compound	space group	case	method	remark	result
SiClF2 on Si-terminated Mo5Si3(110)	-	-	r2SCAN+rVV10//rev-vdW-DF2	the same calculation in rev-vdW-DF2 missed its lab check	formation energy referenced to gas-phase HF, SiH4, HCl and H2 -4.51 eV
hydroxylated (101) surface of α-cristobalite SiO2, 4.9 OH nm⁻², all single silanols	-	reaction O-Hf(OMe)3* → O-HfH(OMe)2* + H2C=O (β-hydride elimination; following O-H* + Hf(OMe)4 → O-Hf(OMe)3* + MeOH; the grafted Hf is bonded to one O and one OH of the surface), 1.63 nm² cell	r2SCAN+rVV10	the saddle may be that of another motion	R(Hf-H) in the transition-state geometry, new bond 1.88 angstrom; TS bond length of the C–H bond that is cleaved 2.50 angstrom; TS bond length of the Hf–O bond that is cleaved 2.38 angstrom; lower bound on the imaginary frequency of the transition state 206 1/cm
Zr4Al3	P6/mmm	Zr-Al divacancy	r²SCAN	this method missed its lab check on diffusion in compounds; uses lower magnetic states in which it wasn't relaxed	activation energy for migration within the ab plane 1.66 eV; basal-plane diffusion activation energy Q, E_f + E_m, stoichiometric composition at 300 °C 5.85 eV; migration energy in the basal plane, referenced to the lowest-energy metastable state on the migration path 1.48 eV
single gas-phase pair of neutral Tc and Ba atoms	-	lowest electronic state found, relative to the separate atoms	scalar-relativistic Hartree-Fock	not checked against measurements	two-body interaction energy at 0.8 Å separation 671.3 eV; two-body interaction energy at 0.9 Å separation 430.1 eV; two-body interaction energy at 1 Å separation 280.4 eV; two-body interaction energy at 1.1 Å separation 181.8 eV; two-body interaction energy at 1.2 Å separation 119.0 eV; two-body interaction energy at 1.3 Å separation 78.45 eV
amorphous SiO2 between TaN(001) electrodes with 4.0 more O per nm²	-	N atom (bonded to 6 Ta at 2.20 to 2.25 Å; 4.4 Å into the electrode from the electrode's outer plane) in a stack	r²SCAN	one small model of the interface	topological (Bader) charge of N in the ground state -1.84 e
Ge-for-Te substitution in a freestanding 2H-phase MoTe2 monolayer	-	-	r2SCAN+rVV10	a lower bound, as the guest's own compounds aren't counted; not checked against measurements	E^f(q = 0) at the Mo-rich limit, Ge chemical potential set by bulk Ge in the diamond structure 1.30 eV; E^f(q = 0) at the Te-rich limit, Ge chemical potential set by bulk Ge in the diamond structure 1.64 eV
bare Mo(110)	-	tetrakis(dimethylamido)molybdenum adsorbed on a full inhibitor layer of acetic acid (bound by AcOH → C2H3O* + O* + ½ H2; 3.9 per nm²), 1.54 nm² cell	transition-state theory on optB88-vdW//r2SCAN+rVV10	not checked against measurements; the adsorbed precursor is ionized, so this holds only at about one per cell; with estimated vibrations	Arrhenius activation energy of molecular desorption at 250 °C 1.27 eV; log10 k_des (k_des in s⁻¹) for desorption of the intact molecule at 150 °C 3.5; log10 k_des (k_des in s⁻¹) for desorption of the intact molecule at 250 °C 6.4; log10 k_des (k_des in s⁻¹) for desorption of the intact molecule at 350 °C 8.4
In/Ta co-doped tetragonal Hf0.5Zr0.5O2 (P42/nmc) with 6.25% In and 6.25% Ta on the cation sites	-	stress-free, one quasi-random Hf14Zr14In2Ta2O64 cell	HSE	not checked against measurements	theoretical band-gap energy (counting any defect levels) 5.5 eV
fluorinated beta-Ga2O3(010), 11.6 F/nm²	-	ligand transfer F* + CCl4 → Cl* + CFCl3, which hands Cl to a top Ga atom (originally bonded to 3 F and 2 O), 1.37 nm² cell	HSE06-D3(BJ)//r2SCAN+rVV10	r2SCAN+rVV10 missed its lab check on barriers; includes a rearrangement after desorption; the saddle may be that of another motion; the surface is metastable, as it has a lower form	largest cumulative energy rise from any state to a later one on the reaction and desorption pathway 0.59 eV
clean W(110)	-	(cyclopentadienyl)tris(dimethylamido)hafnium adsorbed on a full inhibitor layer of 3-hexyne (bound by hexyne → C6H9* + ½ H2; 3.4 per nm²), less one molecule per cell,, 1.48 nm² cell	transition-state theory on optB88-vdW//r2SCAN+rVV10	not checked against measurements; with estimated vibrations	Arrhenius activation energy of molecular desorption at 250 °C 1.20 eV; log10 k_des (k_des in s⁻¹) for desorption of the intact molecule at 150 °C 9.7; log10 k_des (k_des in s⁻¹) for desorption of the intact molecule at 250 °C 12.4
3-atom palladium nucleus on the surface of monolayer WSe2	-	unreacted with the surface	rev-vdW-DF2	the same calculation in r2SCAN+rVV10 missed its lab check	energy of the heaped or upright form less the flat-lying form 0.82 eV
amorphous-phase InGaZnO4	-	Zn atom (bonded to 5 O; 2.66 Å from the defect) at interstitial H (charge -1; as a hydroxyl; nearest metals Ga at 2.3 Å, Ga at 2.4 Å, Zn at 2.4 Å, In at 2.6 Å and Zn at 2.7 Å)	LAK on r2SCAN geometries	such values missed their lab check; a learned potential made the glass; it may ionize in a larger cell; metals trap two of the electrons, and in HSE06 such forms are almost never as stable as charge +1; includes a lasting rearrangement of the glass	⁶⁷Zn NMR quadrupolar coupling parameter C_Q 22.6 MHz